With AM05, we obtain for a (001)-oriented surface of perovskite barium zirconium sulfide [Pnma] (10.5 Å thick film) (remark: doubtful: a label or description may not fit the structure that was computed) an ionization potential (IP) of 5.6 eV.
With PBE+D3(BJ), we obtain for a sheet of WMoS2Se2 [Pm] (3 ML) an ionization potential (IP) of 5.0 eV.
With rVV10, we obtain for a sheet of titanium trisulfide [P21/m] (2 ML) an ionization potential (IP) of 5.5 eV.
Calculations on the (001) surface of CdSb4 [P21/c] (13.6 Å film) with DFT-PBE yield an ionization potential (IP) of 4.7 eV.